r²SCAN run on V3Si0.75Ga0.25 [Pm-3n, cubic], randomly mixed alloy finished: volume = 13.0 Å³/atom
HSE06 run on ZnSi0.25Ge0.75N2 [Pna2_1, orthorhombic], randomly mixed alloy finished: calculated band gap with spin-orbit coupling = 3.68 eV, calculated gap bowing = 0.30 eV